Simulation summary

- rubidium osmium oxide (Rb3OsO5) in Cmcm, no. 63: r²SCAN shifted to the HSE06 gap refractive index along the a axis at 589 nm 2.21, refractive index for 589 nm light polarised parallel to the b-axis 1.85, refractive index along the c axis at 589 nm 1.82
- C13H14BrNO4 in C2: r²SCAN+rVV10 shifted to the HSE06 gap refractive index for 589 nm light polarised at an angle of 18° to the a-axis 1.64, refractive index for 589 nm light polarised parallel to the b-axis 1.77, refractive index (589 nm, 17° from c) 1.80
- lithium manganese rhodium oxide (Li4MnRhO6) in C2, no. 5: r²SCAN+U shifted to the HSE06 gap refractive index along the c axis at 589 nm 2.35, refractive index at 589 nm normal to the bc plane 2.75, refractive index for 589 nm light polarised parallel to the b-axis 2.74
- C19H16F4O in P-1: r²SCAN+rVV10 shifted to the HSE06 gap refractive index for 589 nm light polarised at an angle of 38° to the a-axis 1.51, refractive index (589 nm, 35° from c) 1.78, index of refraction at 42° to the b-axis for a wavelength of 589 nm 2.33